Relaxed structures from a DFT study of C6H6 adsorbed on Ir(100)

They can include metastable forms and reference structures, such as a clean host or a free molecule. Learned potentials proposed many of the starting structures, and made any amorphous part.

A slab (C6H6Ir80), relaxed in rev-vdW-DF2 with the first 48 atoms held:
92
Lattice="10.9144 0 0 0 10.9144 0 0 0 22.5" pbc="T T F"
Ir 0 0 6
Ir 2.729 0 6
Ir 5.457 0 6
Ir 8.186 0 6
Ir 0 2.729 6
Ir 2.729 2.729 6
Ir 5.457 2.729 6
Ir 8.186 2.729 6
Ir 0 5.457 6
Ir 2.729 5.457 6
Ir 5.457 5.457 6
Ir 8.186 5.457 6
Ir 0 8.186 6
Ir 2.729 8.186 6
Ir 5.457 8.186 6
Ir 8.186 8.186 6
Ir 1.364 1.364 7.929
Ir 4.093 1.364 7.929
Ir 6.822 1.364 7.929
Ir 9.55 1.364 7.929
Ir 1.364 4.093 7.929
Ir 4.093 4.093 7.929
Ir 6.822 4.093 7.929
Ir 9.55 4.093 7.929
Ir 1.364 6.822 7.929
Ir 4.093 6.822 7.929
Ir 6.822 6.822 7.929
Ir 9.55 6.822 7.929
Ir 1.364 9.55 7.929
Ir 4.093 9.55 7.929
Ir 6.822 9.55 7.929
Ir 9.55 9.55 7.929
Ir 0 0 9.859
Ir 2.729 0 9.859
Ir 5.457 0 9.859
Ir 8.186 0 9.859
Ir 0 2.729 9.859
Ir 2.729 2.729 9.859
Ir 5.457 2.729 9.859
Ir 8.186 2.729 9.859
Ir 0 5.457 9.859
Ir 2.729 5.457 9.859
Ir 5.457 5.457 9.859
Ir 8.186 5.457 9.859
Ir 0 8.186 9.859
Ir 2.729 8.186 9.859
Ir 5.457 8.186 9.859
Ir 8.186 8.186 9.859
Ir 1.359 1.359 11.815
Ir 4.089 1.37 11.835
Ir 6.803 1.382 11.837
Ir 9.542 1.358 11.807
Ir 1.37 4.09 11.832
Ir 4.093 4.093 11.841
Ir 6.815 4.096 11.832
Ir 9.55 4.093 11.804
Ir 1.383 6.804 11.837
Ir 4.097 6.816 11.835
Ir 6.827 6.827 11.815
Ir 9.558 6.828 11.807
Ir 1.357 9.542 11.807
Ir 4.093 9.55 11.804
Ir 6.829 9.558 11.807
Ir 9.55 9.55 11.813
Ir 8.187 -0.001 13.638
Ir 8.212 2.729 13.636
Ir 10.89 2.72 13.63
Ir 8.21 5.466 13.63
Ir 10.889 5.457 13.636
Ir -0.001 8.187 13.638
Ir 2.729 8.213 13.636
Ir 5.466 8.21 13.631
Ir 8.188 8.188 13.636
Ir 2.72 10.89 13.631
Ir 5.457 10.888 13.636
Ir 10.912 10.912 13.636
Ir 2.7 2.705 13.674
Ir 5.486 5.481 13.674
Ir 5.483 2.706 13.766
Ir 2.703 5.48 13.766
C 3.021 3.077 15.743
C 5.164 5.108 15.744
C 4.438 2.691 15.812
C 5.478 3.669 15.813
C 2.707 4.516 15.813
C 3.747 5.494 15.812
H 4.657 1.694 16.198
H 6.45 3.397 16.229
H 1.735 4.788 16.228
H 3.527 6.491 16.198
H 2.33 2.42 16.284
H 5.855 5.765 16.284

A slab (C6H6Ir80), relaxed in rev-vdW-DF2 with the first 48 atoms held:
92
Lattice="10.9144 0 0 0 10.9144 0 0 0 22.5" pbc="T T F"
Ir 0 0 6
Ir 2.729 0 6
Ir 5.457 0 6
Ir 8.186 0 6
Ir 0 2.729 6
Ir 2.729 2.729 6
Ir 5.457 2.729 6
Ir 8.186 2.729 6
Ir 0 5.457 6
Ir 2.729 5.457 6
Ir 5.457 5.457 6
Ir 8.186 5.457 6
Ir 0 8.186 6
Ir 2.729 8.186 6
Ir 5.457 8.186 6
Ir 8.186 8.186 6
Ir 1.364 1.364 7.929
Ir 4.093 1.364 7.929
Ir 6.822 1.364 7.929
Ir 9.55 1.364 7.929
Ir 1.364 4.093 7.929
Ir 4.093 4.093 7.929
Ir 6.822 4.093 7.929
Ir 9.55 4.093 7.929
Ir 1.364 6.822 7.929
Ir 4.093 6.822 7.929
Ir 6.822 6.822 7.929
Ir 9.55 6.822 7.929
Ir 1.364 9.55 7.929
Ir 4.093 9.55 7.929
Ir 6.822 9.55 7.929
Ir 9.55 9.55 7.929
Ir 0 0 9.859
Ir 2.729 0 9.859
Ir 5.457 0 9.859
Ir 8.186 0 9.859
Ir 0 2.729 9.859
Ir 2.729 2.729 9.859
Ir 5.457 2.729 9.859
Ir 8.186 2.729 9.859
Ir 0 5.457 9.859
Ir 2.729 5.457 9.859
Ir 5.457 5.457 9.859
Ir 8.186 5.457 9.859
Ir 0 8.186 9.859
Ir 2.729 8.186 9.859
Ir 5.457 8.186 9.859
Ir 8.186 8.186 9.859
Ir 1.364 1.364 11.813
Ir 4.086 1.356 11.807
Ir 6.822 1.364 11.804
Ir 9.557 1.372 11.807
Ir 1.356 4.086 11.807
Ir 4.088 4.088 11.814
Ir 6.818 4.099 11.832
Ir 9.532 4.111 11.837
Ir 1.364 6.822 11.804
Ir 4.099 6.818 11.834
Ir 6.822 6.822 11.841
Ir 9.544 6.825 11.834
Ir 4.111 9.531 11.837
Ir 6.825 9.544 11.832
Ir 1.373 9.557 11.807
Ir 9.556 9.556 11.814
Ir 0.003 0.003 13.636
Ir 2.728 0.001 13.638
Ir 5.458 0.026 13.636
Ir 8.194 0.024 13.63
Ir 0.001 2.728 13.638
Ir 2.726 2.726 13.636
Ir 5.449 2.704 13.63
Ir 8.185 2.702 13.636
Ir 2.704 5.449 13.631
Ir 0.027 5.458 13.636
Ir 0.024 8.194 13.631
Ir 2.702 8.185 13.636
Ir 5.433 5.429 13.674
Ir 8.21 8.213 13.674
Ir 8.209 5.432 13.766
Ir 5.434 8.211 13.766
C 5.795 5.76 15.743
C 7.85 7.88 15.743
C 7.23 5.431 15.813
C 8.221 6.458 15.812
C 5.424 7.182 15.812
C 6.415 8.209 15.813
H 7.491 4.453 16.221
H 9.213 6.228 16.205
H 4.432 7.412 16.205
H 6.154 9.187 16.222
H 5.131 5.076 16.284
H 8.514 8.564 16.284
